Simulation summary

Calculations on CdZnSSe [R3m] with DFT-PBEsol yield a lowest Γ-point phonon frequency excluding acoustic modes (imaginary reported as negative) of 45.42 cm-1. With MACE-MPA-0 (machine-learned potential), we obtain for MoSiC2 [P63mc] a lowest Γ-point phonon frequency excluding acoustic modes (imaginary reported as negative) of 80.56 cm-1. With DFT-r2SCAN, we obtain for Cs2SiF6 [Fm-3m] (pressure: 10 GPa) a lowest Γ-point phonon frequency excluding acoustic modes (imaginary reported as negative) of 106.9 cm-1. With DFT-PBE, we obtain for Sn2GeSiO8 [Cmm2] a lowest Γ-point phonon frequency excluding acoustic modes (imaginary reported as negative) of 137.5 cm-1. With MACE-MPA-0 (machine-learned potential), we obtain for Li4MoRu3P4 [Amm2] a lowest Γ-point phonon frequency excluding acoustic modes (imaginary reported as negative) of 69.39 cm-1. With DFT-PBEsol, we obtain for CaH12O6Br2 [P321] (uniaxial strain ε = +0.5% along [0001]) a lowest Γ-point phonon frequency excluding acoustic modes (imaginary reported as negative) of 63.20 cm-1, a relative permittivity εr (electronic contribution, averaged over directions) of 2.741, a directionally averaged long-wavelength refractive index of 1.655 and an optical birefringence (extraordinary minus ordinary) of -0.052. Calculations on MgHg2PAs [P3m1] with PET-MAD-S 1.6 (machine-learned potential) yield a lowest Γ-point phonon frequency excluding acoustic modes (imaginary reported as negative) of 36.09 cm-1. Calculations on Ga2AsCl [Pmn21] (-2% isotropic strain within the (001) plane) with PET-MAD-S 1.6 (machine-learned potential) yield a lowest Γ-point phonon frequency excluding acoustic modes (imaginary reported as negative) of 43.70 cm-1. With SevenNet-0 (machine-learned potential), we obtain for Fe4PtNi5 [P2/m] a lowest Γ-point phonon frequency excluding acoustic modes (imaginary reported as negative) of 60.46 cm-1. Calculations on AlGaO3 [R3c] (-1% biaxial strain in the (11-20) plane) with DFT-PBEsol yield a lowest Γ-point phonon frequency excluding acoustic modes (imaginary reported as negative) of 192.8 cm-1, a relative permittivity εr (electronic contribution, averaged over directions) of 3.779 and a directionally averaged long-wavelength refractive index of 1.944. With rVV10, we obtain for a sheet of GeSb2S2Te2 (-1.6% biaxial strain in its plane) a lowest Γ-point phonon frequency excluding acoustic modes (imaginary reported as negative) of 32.76 cm-1. With PBE+D3(BJ), we obtain for WMoSe2Te2 [P-6m2] (-0.5% isotropic strain within the (0001) plane) a lowest Γ-point phonon frequency excluding acoustic modes (imaginary reported as negative) of 30.92 cm-1. With DFT-PBEsol, we obtain for ScAlN2 [P4/mmm] (+1.6% biaxial strain in the (100) plane, other dimensions held) a lowest Γ-point phonon frequency excluding acoustic modes (imaginary reported as negative) of 95.40 cm-1. Calculations on RbNaH2O2 [Pm] with DFT-PBE yield a lowest Γ-point phonon frequency excluding acoustic modes (imaginary reported as negative) of 71.78 cm-1. Calculations on SrMgOTe [Cmcm] with SevenNet-l3i5 (machine-learned potential) yield a lowest Γ-point phonon frequency excluding acoustic modes (imaginary reported as negative) of -132.3 cm-1. Calculations on Mg4CdS5 [R3m] with MACE-MPA-0 (machine-learned potential) yield a lowest Γ-point phonon frequency excluding acoustic modes (imaginary reported as negative) of 36.95 cm-1. With MACE-MPA-0 (machine-learned potential), we obtain for In2AlP2As [P3m1] a lowest Γ-point phonon frequency excluding acoustic modes (imaginary reported as negative) of 51.13 cm-1. Calculations on Mg3Cd3S5Se [P3m1] with PET-OMAD-S (machine-learned potential) yield a lowest Γ-point phonon frequency excluding acoustic modes (imaginary reported as negative) of 46.37 cm-1. Calculations on In2PAs [P-4m2] with MACE-MPA-0+D3(BJ) (machine-learned potential) yield a lowest Γ-point phonon frequency excluding acoustic modes (imaginary reported as negative) of 61.74 cm-1. With DFT-PBEsol, we obtain for ScInAl2O6 [P-3m1] a lowest Γ-point phonon frequency excluding acoustic modes (imaginary reported as negative) of 110.0 cm-1. With PBE+D3(BJ), we obtain for BiTaC2 [R3m] a lowest Γ-point phonon frequency excluding acoustic modes (imaginary reported as negative) of 60.66 cm-1. Calculations on wurtzite CdSe [P63mc] (-1.2% isotropic strain within the (0001) plane) with DFT-r2SCAN yield a lowest Γ-point phonon frequency excluding acoustic modes (imaginary reported as negative) of 32.43 cm-1. Calculations on Sc2InN3 [Immm] (at 6 GPa) with PET-MAD-S 1.6 (machine-learned potential) yield a lowest Γ-point phonon frequency excluding acoustic modes (imaginary reported as negative) of 159.4 cm-1. Calculations on wurtzite MgTe [P63mc] with PET-MAD-S 1.6 (machine-learned potential) yield a lowest Γ-point phonon frequency excluding acoustic modes (imaginary reported as negative) of 42.84 cm-1. Calculations on willemite-II Si3N4 [I-43d] with DFT-PBEsol yield a lowest Γ-point phonon frequency excluding acoustic modes (imaginary reported as negative) of 273.1 cm-1, a relative permittivity εr (electronic contribution, averaged over directions) of 4.731, a directionally averaged long-wavelength refractive index of 2.175 and an optical birefringence (extraordinary minus ordinary) of 0.000. In experiments on Si3N4 (amorphous), the electronic permittivity is 4.2 and the refractive index is 2 (transparent range). Calculations on W2Ta2Ge3Si5 [Pm] with PET-MAD-S 1.6 (machine-learned potential) yield a lowest Γ-point phonon frequency excluding acoustic modes (imaginary reported as negative) of 116.4 cm-1. Calculations on InGaP2 [P3m1] (-1.6% isotropic strain within the (0001) plane) with MACE-MPA-0 (machine-learned potential) yield a lowest Γ-point phonon frequency excluding acoustic modes (imaginary reported as negative) of 67.57 cm-1. With DFT-PBE, we obtain for SnPbTe2 [R-3m] a lowest Γ-point phonon frequency excluding acoustic modes (imaginary reported as negative) of -34.51 cm-1. Calculations on GeSi2 [P-3m1] (-2% isotropic strain within the (0001) plane) with DFT-PBEsol yield a lowest Γ-point phonon frequency excluding acoustic modes (imaginary reported as negative) of 71.43 cm-1. Calculations on TiSiC2 [P63mc] (-2% isotropic strain within the (0001) plane) with PET-MAD-S 1.6 (machine-learned potential) yield a lowest Γ-point phonon frequency excluding acoustic modes (imaginary reported as negative) of 118.4 cm-1. With PET-OMat-S (machine-learned potential), we obtain for Ta3Mo2CrN6 [C2/m] a lowest Γ-point phonon frequency excluding acoustic modes (imaginary reported as negative) of 110.7 cm-1. With SevenNet-l3i5 (machine-learned potential), we obtain for Ti5NiGe3Si3 [Imm2] (remark: doubtful: it relaxed to a cell whose proportions differ from the given one's by over 8%) a lowest Γ-point phonon frequency excluding acoustic modes (imaginary reported as negative) of -79.25 cm-1.